Computed values

At the DFT-HSE06 level, an aluminum atom occupying a silicon lattice site (Al_Si) in alpha-quartz silicon(IV) oxide [P3221, no. 154] (charge 0, spin 1/2, about C1 symmetry, nucleus: O with 1 Si at 1.59 Å and 1 Al at 1.69 Å, 2.76 Å from the atom with the most spin) (remark: HSE06, which gave the structure, may spread the hole too far) shows a ¹⁷O principal hyperfine coupling constant (smallest in magnitude) of 5.94 MHz, a ¹⁷O A-tensor eigenvalue of intermediate magnitude of 6.28 MHz, a ¹⁷O HFC principal value Aii (greatest in magnitude) of -21.3 MHz and a core contribution to the ¹⁷O Fermi contact term of 7.54 MHz.
At the DFT-HSE06 level, a manganese atom occupying a hafnium lattice site (Mn_Hf) in monoclinic hafnium dioxide [P21/c, no. 14] (charge -1, spin 2, about C1 symmetry, nucleus: O with 3 Hf at 2.08 to 2.18 Å and 1 Mn at 2.26 Å, 2.26 Å from the atom with the most spin) shows a ¹⁷O principal hyperfine coupling constant (smallest in magnitude) of -8.87 MHz, a ¹⁷O A-tensor eigenvalue of intermediate magnitude of -8.94 MHz, a ¹⁷O HFC principal value Aii (greatest in magnitude) of -14.5 MHz and a core contribution to the ¹⁷O Fermi contact term of 1.13 MHz.